amorphous Ga2O3, O atom (neighbours Ga at 1.83 Å (which has 4 O), Ga at 1.89 Å (6 O), Ga at 2.07 Å (5 O)), defect-free, quenched sample 7, 1 eV broadening, energy scale calibrated to ZnO's measured peak; LAK with a full core hole on r2SCAN geometries (remark: not checked against measurements; a learned potential made the glass); peak cross-section of the O K-edge absorption (1st of 3 peaks): 1.12 Mb; peak cross-section of the O K-edge absorption (2nd of 3 peaks): 1.02 Mb; peak cross-section of the O K-edge absorption (3rd of 3 peaks): 0.37 Mb
Ir(111) (clean), band of the skeletal bend at N bonded to two C, Ir and Ti (mixed with the skeletal bend at Ti bonded to three Ir and three N; the lower in wavenumber of 2 such; 2 modes per cell) at the reacting site after the step Ti(NMe2)4 → Ti(NMe2)3* + NMe2*, in-plane cell area of 1.0 nm²; r2SCAN+rVV10 (remark: such values missed their lab check in r2SCAN+rVV10; the product may have lower forms); harmonic wavenumber (intensity-weighted mean): 473 cm-1; harmonic wavenumber with D in place of H: 411 cm-1
amorphous indium-zinc oxide (5:1 In:Zn), O atom (bonded to 3 In and 1 Zn; 3.70 Å from the defect) at interstitial H (charge +1; as a hydroxyl; nearest metals In at 2.6 Å, In at 2.6 Å, In at 2.6 Å, In at 2.8 Å and In at 3.4 Å); r²SCAN (remark: not checked against measurements; a learned potential made the glass; without the cell's charged background, about 0.2 eV higher per unit of positive charge; with the core hole its sign may differ); initial-state O 1s binding-energy shift (relative to its element's mean in the defect-free film): 0.01 eV; initial-state O 1s binding-energy shift (relative to the same atom without the defect): -0.07 eV
AlN in the flat-layer P6_3/mmc-type hexagonal structure (planarity imposed), with Mg on 8.33% and Hf on 8.33% of cation sites, Al40Mg4Hf4N48 SQS supercell, one configuration, coherent with wurtzite (0001) at +1% biaxial strain; LDA (remark: not checked against measurements); energy relative to the wurtzite film: 223.2 meV per formula unit
amorphous Ta4N5 with one Ta atom replaced by Be, arithmetic mean over sites; RPBE on r2SCAN geometries (remark: not checked against measurements; a learned potential made the glass); substitution energy (against bulk Be and bulk Ta): 0.32 eV
amorphous In-Ga-Zn oxide (In:Ga:Zn = 2:1:1), O atom (bonded to 3 In and 1 Zn; 3.90 Å from the defect) at an O vacancy (charge 0; the missing O was bonded to 2 In, 1 Ga and 1 Zn; nearest metals Ga at 2.2 Å, Zn at 2.2 Å, In at 2.3 Å, In at 2.6 Å and In at 3.0 Å); r²SCAN (remark: such values missed their lab check; a learned potential made the glass; includes a lasting rearrangement of the glass); quadrupole coupling C_Q of ¹⁷O: 2.06 MHz; field-gradient asymmetry η: 0.66
gas-phase ligand exchange Ga(CH3)3 + Si(CH3)3(N(CH3)2) → Ga(N(CH3)2)(CH3)2 + Si(CH3)4; PW6B95-D3(BJ)//ωB97X-D3(BJ) (remark: not checked against measurements); activation enthalpy at 298 K (from separated reactants, singlet path): 101.5 kJ/mol
bare α-Al2O3(1-102), ordered monolayer of the sulfonic acid C8H18O3S (R-SO3H → RSO3* + H*, R = octyl, H* on a surface anion); BEEF-vdW on rev-vdW-DF2 geometries (remark: this kind of calculation missed its lab check); packing density with the lowest energy per molecule (out of 2.74 and 4.11): 2.74 molecules/nm²
HCOOH on Rh(111) with 1.3 hfac nm⁻² preadsorbed, 1.57 nm² cell, hfac: hexafluoroacetylacetonate; RPBE//rev-vdW-DF2 (remark: the same calculation in rev-vdW-DF2 missed its lab check on clean surfaces); adsorption energy (negative if bound): -0.04 eV
diffusion of the pair of substitutional W and a vacancy on Ni sites along the Σ5 (310)[001] symmetric tilt grain boundary in CsCl-type NiAl; GGA-PBEsol (remark: not checked against measurements; a path might leave an antisite behind; a lower path may exist); migration barrier (along [1-30]): 3.92 eV; migration barrier in the easiest direction minus the bulk's: -0.30 eV; migration barrier in the easiest direction minus the bulk's, plus the segregation energy: -1.50 eV
hexagonal La2O3 (space group P-3m1, no. 164), pair made of an O interstitial and an O interstitial, charge -2, at a 6-fold site of O, C1 symmetry, local vibrational mode: the 2nd highest of 6, mostly of atoms other than the defect's O and O; r²SCAN (remark: its lab check passed, but had no case like this); isotope shift of the harmonic wavenumber (¹⁸O in place of ¹⁶O at both of the defect's O): -0.5 cm-1
pristine GaAs (110) facet, O atom (bonded to Ru, and to Ga of the surface; one of 2 alike) of intact adsorbed RuO4, adsorption density 0.74 nm⁻²; r2SCAN ΔSCF on r2SCAN+rVV10 geometries (remark: not checked against measurements; partly dissociated, with a bond stretched by over 18%; a bond of the surface opens); core-level O 1s binding-energy shift (relative to O bonded to Ru in gaseous RuO4): -4.94 eV; initial-state part of the O 1s shift (relative to O bonded to Ru in gaseous RuO4): -2.49 eV; final-state (screening) part of the O 1s shift (relative to O bonded to Ru in gaseous RuO4): -2.45 eV
amorphous In-Zn oxide (In:Zn = 1:5), O atom (bonded to 1 In and 3 Zn; to 1 In and 2 Zn without the defect; 3.57 Å from the defect) at an O vacancy (charge 0; the missing O was bonded to 2 In and 2 Zn; nearest metals Zn at 1.7 Å, In at 1.9 Å, In at 2.3 Å, Zn at 2.3 Å and Zn at 2.9 Å); r²SCAN (remark: not checked against measurements; a learned potential made the glass; it may ionize in a larger cell; with the core hole its sign may differ); initial-state O 1s binding-energy shift (relative to its element's mean in the defect-free film): -0.04 eV; initial-state O 1s binding-energy shift (relative to the same atom without the defect): 0.04 eV
hexagonal HfB2 (space group P6/mmm, no. 191), K impurity, Δμi ≤ 0 and vacancy E_f ≥ 0 as the only bounds on the rich limits, no limits from other compounds; RPBE on r2SCAN geometries (remark: the same calculation in r2SCAN missed its lab check; may not be converged with the cell's size; this route is in doubt); equilibrium activation energy of diffusion by Hf vacancies, from its most stable site (Hf-rich): 10.07 eV; equilibrium activation energy of diffusion by Hf vacancies, from its most stable site (B-rich): 7.13 eV
polar orthorhombic HfO2 (space group 29) with a cation-site Ce fraction of 12.5%, on a (111) polar-phase template at +2% epitaxial strain, in its own energetically favored orientation, one Hf28Ce4O64 quasirandom configuration; r2SCAN+rVV10 (remark: not checked against measurements); shortest edge of the pseudocubic cell: 5.118 Å; middle edge of the pseudocubic cell: 5.141 Å; longest edge of the pseudocubic cell: 5.318 Å
amorphous In-Ga-Zn oxide (In:Ga:Zn = 2:1:3), Zn atom (bonded to 4 O; 3.31 Å from the defect) at an O vacancy holding one H (charge -1; as H on metal; the missing O was bonded to 1 Ga and 3 Zn; nearest metals Ga at 1.8 Å, Zn at 1.9 Å, Zn at 2.5 Å, Zn at 2.9 Å and Zn at 3.3 Å); r²SCAN (remark: not checked against measurements; a learned potential made the glass; it may ionize in a larger cell; metals trap two of the electrons, and in HSE06 such forms are almost never as stable as charge +1; without the cell's charged background, about 0.2 eV higher per unit of positive charge; with the core hole its sign may differ); initial-state Zn 1s binding-energy shift (relative to its element's mean in the defect-free film): -0.24 eV; initial-state Zn 1s binding-energy shift (relative to the same atom without the defect): -0.01 eV